Simulation summary

crystal	space group	case	theory	result
YBi2SbTe6	Pm	-	r2SCAN+rVV10	atomic volume 34.6 Å³/atom
Mo3YO6	C2/m	-	DFT (r2SCAN)	modulus of rigidity (G) 68 GPa; elastic modulus (E) 179 GPa
Ca2RuO5	I4/mmm	-	DFT (r2SCAN)	net spin moment 0.00 μB per atom
HfFe11Co4Be32	F-43m	-	DFT (r2SCAN)	formation energy -0.22 eV atom⁻¹
VNbS6	Pm	-	r2SCAN+rVV10	largest local moment 1.14 μB; magnetic polarization J 0.00 T; energy gain of the FM state over the most stable alternative spin configuration -25 meV per magnetic atom
GaMn5Se8	F-43m	-	DFT (r2SCAN)	formation energy -0.79 eV atom⁻¹
CsBaAs	F-43m	-	DFT (r2SCAN)	atomic volume 44.8 Å³/atom
V2Mn3Ga	P-3m1	(11-20) surface	DFT (r2SCAN)	work function 4.55 eV
Ta3SiBi2	Cm	-	DFT (r2SCAN)	atomic volume 23.5 Å³/atom
PdCuO2	Pmmm	-	DFT (r2SCAN)	mass density 7.19 g cm⁻³; E_coh per atom 4.08 eV atom⁻¹; DOS at the Fermi level 0.281 per eV per atom
CuWF8	Pnma	-	r2SCAN+rVV10	calculated min. direct gap 1.81 eV
Fe2MnV3C	Fd-3m	-	DFT-PBEsol	formation energy -0.31 eV atom⁻¹
ZnPdScF7	P-1	-	DFT (r2SCAN)	largest local moment 1.36 μB; magnetic polarization J 0.00 T; energy gain of the FM state over the most stable alternative spin configuration -68 meV per magnetic atom
Au2SeS4	P21/m	-	DFT (r2SCAN)	first-step O2 uptake by mass 16.0 %
Mn2Ni3Si3	Cmcm	-	DFT (r2SCAN)	mass density 6.60 g cm⁻³; energy above the lowest-energy combination of other phases 86 meV atom⁻¹; E_coh per atom 4.73 eV atom⁻¹; DOS at the Fermi level 0.43 per eV per atom
Sc2Se3	R-3c	(0001) surface	DFT (r2SCAN)	ionization energy 6.81 eV